B1 yttrium nitride (001), 4.9 Å slab by LDA (remark: doubtful: it includes the strain energy of another functional's geometry) -> specific surface energy 1.22 J m-2
monoclinic PtPd3Si3Ge in Cc by PET-OMat-S (machine-learned potential) -> polycrystalline shear wave velocity 2.495 km/s, Debye temperature from elastic wave velocities 333.6 K
monoclinic InSb3Te6 in Cm, 2D sheet, layer count 1 by PBE+D3(BJ) (remark: doubtful) -> electron affinity (EA) 4.61 eV
monoclinic YGaAlN3 in Cm by LDA -> average volume per atom 12.5 Å³/atom